Task: estimate the r2SCAN result for KLiTe (P4/nmm).
Answer: proportion of the positive part of the thermal expansion coefficient α at 300 K cancelled by phonons with Grüneisen parameter γ < 0, from the r2SCAN functional 0.00 %

Task: estimate the r2SCAN result for CaB$_2$C$_6$ (Fmm2).
Answer: proportion of the positive part of the thermal expansion coefficient α at 300 K cancelled by phonons with Grüneisen parameter γ < 0, from the r2SCAN functional 3 %